DFT results

r²SCAN+rVV10 run on ZrO₂:Y,W (6.25 and 3.12 cat%, respectively) in the monoclinic P21/c phase, no applied stress, one SQS realization with cell contents Zr₂₉Y₂WO₆₄ finished: effective coordination number of O = 3.4, mean bond length of O = 2.139 Å
r²SCAN+rVV10 run on non-polar orthorhombic (Pbcn) Hf0.5Zr0.5O2 with Al on 6.25% of the cation sites and F on 3.12% of the anion sites, stress-free, one quasi-random Hf15Zr15Al2O62F2 cell finished: effective coordination number of O = 2.9, mean bond length of O = 2.070 Å, effective coordination number of F = 2.5, mean bond length of F = 2.162 Å
r²SCAN+rVV10 run on wurtzite ZnO with Na on 8.33% of the cation sites and Sc on 8.33% of the cation sites, stress-free, one quasi-random Zn40Na4Sc4O48 cell finished: effective coordination number of O = 3.8, mean bond length of O = 1.979 Å
r²SCAN+rVV10 run on tetragonal polymorph of HfO₂ (P42/nmc) with 6.25% of its cation sites taken by Ca and 6.25% by W, no applied stress, one SQS realization with cell contents Hf₂₈Ca₂W₂O₆₄ (remark: the tetragonal cell is distorted, and is tetragonal only on average) finished: effective coordination number of O = 3.1, mean bond length of O = 2.103 Å
r²SCAN+rVV10 run on Ba-substituted Pbca Hf₀.₅Zr₀.₅O₂ (antipolar orthorhombic), Ba/(all cations) = 3.12%, compensating O vacancy site fraction = 1.56%, +3% biaxial strain relative to the polar phase's (111) plane, lowest-energy orientation for this phase, one Zr₁₆Hf₁₅BaO₆₃ SQS cell finished: effective coordination number of O = 3.3, mean bond length of O = 2.153 Å
r²SCAN+rVV10 run on orthorhombic antipolar ZrO₂ (space group No. 61, Pbca) containing strontium on 3.12% and tungsten on 3.12% of its cation sites, no applied stress, one SQS realization with cell contents Zr₃₀SrWO₆₄ finished: effective coordination number of O = 3.3, mean bond length of O = 2.139 Å